DFT results

Q: What does DFT-r2SCAN give for wurtzite Al₀.₆₇Sc₀.₃₃N co-doped with Ti on 8.33% of cation sites and C on 8.33% of anion sites (unstressed, disorder represented by a single Al₂₈Sc₁₆Ti₄C₄N₄₄ quasirandom cell) (remark: the same calculation in r2SCAN+rVV10 missed its lab check)?
A: The electromechanical coupling kt² is 23.1 %.